{"compound": "Ru2WTi", "space_group": "No. 123", "method": "MACE-MPA-0 (machine-learned potential)", "G_Hill [GPa]": 122.4, "E_VRH [GPa]": 320.4, "single-crystal elastic constant C11 [GPa]": 436.9, "single-crystal elastic constant C12 [GPa]": 145.8, "single-crystal elastic constant C13 [GPa]": 219.5, "single-crystal elastic constant C33 [GPa]": 496.5}
{"compound": "AlInCu2O4", "space_group": "No. 164", "system": "lattice parameters set to Cu2InGaO4 values", "method": "WC", "G_Hill [GPa]": 41.44, "E_VRH [GPa]": 111.8, "single-crystal elastic constant C11 [GPa]": 166.1, "single-crystal elastic constant C12 [GPa]": 68.11, "single-crystal elastic constant C13 [GPa]": 86.89}
{"compound": "GaInPSb", "space_group": "No. 25", "system": "lattice parameters set to InGaAsSb values", "method": "PBE", "G_Hill [GPa]": 27.07, "E_VRH [GPa]": 65.42, "Voigt-Reuss-Hill Poisson ratio ν_VRH": 0.208, "longitudinal sound velocity vl (polycrystalline) [km s⁻¹]": 3.958, "polycrystalline shear wave velocity [km s⁻¹]": 2.402, "Debye temperature from elastic constants [K]": 254.8}
{"compound": "Rh2MnSi", "space_group": "Fm-3m", "method": "PET-OMat-S (machine-learned potential)", "G_Hill [GPa]": 26.66, "E_VRH [GPa]": 76.62, "single-crystal elastic constant C11 [GPa]": 206.5, "single-crystal elastic constant C12 [GPa]": 200.9, "single-crystal elastic constant C44 [GPa]": 75.93, "Voigt-Reuss-Hill Poisson ratio ν_VRH": 0.437}